AgBiSeCl2 in Cmcm was studied in r²SCAN with spin-orbit coupling, where its r2SCAN spin splitting at the valence band maximum equals 0.000 meV, its Rashba parameter at the VBM (r2SCAN) equals 0.00 eV Å, its conduction-band-edge spin splitting calculated with r²SCAN equals 0.000 meV, its α$_{R}$ (CBM, r2SCAN) equals 0.00 eV Å and its r2SCAN VBM valley splitting equals 0.000 meV.
ordered GdGa$_{0.5}$Al$_{1.5}$ in R$\bar{3}$m, No. 166 was studied in DFT-r2SCAN, where its shear modulus of elasticity equals 66 GPa and its modulus of elasticity equals 157 GPa.
Within DFT-HSE06, PdPbO$_{2}$ in Imma, No. 74 is found to have a calculated smallest direct gap of 1.70 eV, a D$_{calc}$ of 9.43 g/cc and a formation energy ΔE$_{cp}$ relative to the most competing phases of 8 meV per atom.
Within PBEsol+DMFT at 1200 K, FeSr$_{4}$O$_{5}$ in Pmmm, No. 47 (double counting: following, kelvin: 1200) is found to have a magnetic-ion share of the DMFT DOS at the gap edge where that share is smaller (0 if gapless or if a wide band sets the gap) of 70 %.
Sn$_{2}$PtS$_{6}$ in P$\bar{3}$1m, No. 162 was studied in DFT-r2SCAN, where its net spin moment equals 0.00 Bohr magnetons per atom.
LaNi2B2 in C2/c was studied in DFT-r2SCAN, where its occupied Ni d-state mismatch relative to copper equals 0.43 eV.
Within DFT-PBE, InBaSi in P3m1, No. 156 is found to have a cell volume per atom of 31.1 Å³ per atom.
IrSbTe in P213 was studied in DFT-PBE, where its D$_{calc}$ equals 10.76 g/cc, its formation energy ΔE$_{cp}$ relative to the most competing phases equals -73 meV per atom and its E$_{coh}$ equals 4.54 eV atom⁻¹. In experiments on IrSbTe (P213), the density is 11.2 g/cm³ (pyrite type, 298 K, ordered, X-ray density).
Ba$_{2}$Tl$_{2}$Se$_{3}$ in R$\bar{3}$m, No. 166 was studied in r²SCAN+rVV10, where its cell volume per atom equals 35.1 Å³ per atom.
Within r²SCAN+rVV10, LaLiI$_{2}$ in P6$_{3}$/mmc, No. 194 is found to have a cell volume per atom of 29.9 Å³ per atom.
Mn$_{2}$Ca$_{2}$AsF$_{5}$ in I4mm, No. 107 was studied in r²SCAN+U, where its calculated smallest direct gap equals 2.18 eV.
Within r²SCAN+U, VOClF in Ima2 is found to have a bulk modulus B$_{0}$ of 53 GPa.
TaNaCs$_{2}$S$_{4}$ in Fddd, No. 70 was studied in DFT-r2SCAN, where its net spin moment equals 0.00 Bohr magnetons per atom.
Within DFT-r2SCAN, IrCsO$_{4}$ in C2/c, No. 15 is found to have a cell volume per atom of 21.1 Å³ per atom.
LiMgPdSn-type CoFeTiSb was studied in DFT-r2SCAN, where its net spin moment equals 0.50 Bohr magnetons per atom.
RaGe3 in R-3m was studied in DFT-r2SCAN, where its E$_{f}$ equals -0.30 eV atom⁻¹.